Calculations on a film of PdGa on CdTe(110) with DFT-r2SCAN yield a specific interfacial energy of 0.99 J m-2.